Calculated properties

MnCoNi₆ (P4/mmm)
functional: DFT-PBE
volume per atom: 11.2 A^3/atom

bixbyite In2O3 (Ia-3), -3% biaxial strain in the (001) plane, other dimensions held
functional: DFT-PBEsol
calculated energy gap: 1.31 eV
experiment: unstrained In2O3 (bixbyite, Ia-3): band gap = 2.75 eV (indirect)

cubic rhenium trioxide, +1% [001] uniaxial strain
functional: DFT-PBE
wavenumber of the lowest-lying optical phonon at the Brillouin zone centre (negative if imaginary): 329.2 1/cm

ordered Ge₀.₅Si₂.₅N₄ (Pm), -3% [010] uniaxial strain
functional: DFT-PBE
uniaxial stress (tension positive): -14.95 GPa